Simulation summary

C15 YFe2 (space group Fd-3m) by r²SCAN+D4 -> ΔHf 0.04 eV/atom
K4Nb6O17 (space group Pna21) by BLYP -> ΔHf -2.75 eV/atom
goslarite (ZnSO4·7H2O) by LDA -> ΔHf -1.40 eV/atom [experiment: formation enthalpy -735.79 kcal/mol for ZnSO4(H2O)7, or -1.1817 eV/atom (298 K)]
CuF (space group F-43m) by revPBE+D3 -> ΔHf -0.49 eV/atom
scheelite-type EuWO4 by PBE+U -> ΔHf -2.77 eV/atom
SrMn2As2 (space group P-3m1) by r²SCAN -> ΔHf -0.93 eV/atom
fayalite (Fe2SiO4) by r²SCAN+rVV10 -> ΔHf -2.04 eV/atom [experiment: formation enthalpy -1478.2 kJ/mol (fayalite, 298.15 K)]
Li2O (space group Fm-3m) by SCAN -> ΔHf -2.02 eV/atom [experiment: formation enthalpy -596 kJ/mol (298 K)]
AgIO3 (space group Pca21) by HSE06 -> ΔHf -0.24 eV/atom [experiment: formation enthalpy -169 kJ/mol, or -0.35 eV/atom (orthorhombic, 298 K)]
InTe-II by LDA -> ΔHf -0.29 eV/atom [experiment: InTe (I4/mcm): formation enthalpy -17.2 kcal/mol, or -0.373 eV/atom (298 K)]
KSb5S8 (space group Pc) by rev-vdW-DF2 -> ΔHf -0.45 eV/atom
VAu2 (space group Cmcm) by PBEsol -> ΔHf -0.04 eV/atom
EuZn2P2 (space group P-3m1) by rev-vdW-DF2 -> ΔHf -0.76 eV/atom
Cu4O3 (space group I41/amd) by SCAN -> ΔHf -0.67 eV/atom
BaAl4Se7 (space group Pc) by MS2 -> ΔHf -1.22 eV/atom
Mn3Si (space group Fm-3m) by r²SCAN -> ΔHf -0.19 eV/atom [experiment: formation enthalpy -137 kJ/mol (298 K)]